First-principles data

PBE run on VHfSi2 in Pmmm, #47 finished: bulk elastic modulus = 140 GPa
MACE-MPA-0 (machine-learned potential) run on SbGa2Al3N6 in Cm, #8 finished: bulk elastic modulus = 143 GPa
LDA run on Sn8SiC in Imm2 finished: bulk elastic modulus = 58 GPa
SevenNet-l3i5 (machine-learned potential) run on MgZrRuZn in F-43m, #216 finished: bulk elastic modulus = 105 GPa
GFN1-xTB (tight binding) run on wurtzite InN in P63mc finished: bulk elastic modulus = 77 GPa; vs experiment: bulk modulus 144 GPa (wurtzite, X-ray diffraction)
MACE-MPA-0 (machine-learned potential) run on NaLaPb2O6 in P4/mmm, #123 finished: bulk elastic modulus = 120 GPa
PBEsol run on NiP2O6 in P-31m, #162 (remark: not the ground state) finished: bulk elastic modulus = 208 GPa
MACE-MPA-0 (machine-learned potential) run on BaSr3 in Fm-3m, #225 finished: bulk elastic modulus = 11 GPa
optB88-vdW run on B2 AlRu finished: bulk elastic modulus = 200 GPa; vs experiment: bulk modulus 208 GPa
PET-OMAD-S (machine-learned potential) run on WReO6 in P4/mmm finished: bulk elastic modulus = 242 GPa
PET-OMat-S (machine-learned potential) run on YIn2N3 in C2/c, #15 finished: bulk elastic modulus = 160 GPa
PBE run on In2GaP3 in P3m1 finished: bulk elastic modulus = 63 GPa